| compound | space group | method | formation energy [eV/atom] |
|---|---|---|---|
| CdPb2O2I2 | C2/m | rVV10 | -1.18 |